[HSE06 on r2SCAN geometries] a-InGaZnO4 model prepared by cooling at 3 K/ps, In atom (neighbours O at 2.05, 2.16, 2.18, 2.27 and 2.32 Å; H at 2.02 Å; nearest metal Ga at 3.06 Å; 2.02 Å from the defect) at interstitial H (charge 0; as H on metal; nearest metals In at 2.0 Å, Ga at 2.1 Å, Ga at 2.7 Å, Ga at 2.7 Å and In at 2.8 Å) (remark: a learned potential made the glass; the structure isn't a minimum in HSE06; this method's Ga and In couplings were 30 to 70% too small in two measured radicals; the isotropic part lacks core polarization; this form is never the stable one in HSE06): Fermi contact term for ¹¹⁵In = -210 MHz, smallest-magnitude eigenvalue of the In-115 hyperfine matrix = -173 MHz, intermediate-magnitude principal value of the ¹¹⁵In hyperfine tensor = -227 MHz, ¹¹⁵In hyperfine interaction along the principal axis of strongest coupling = -231 MHz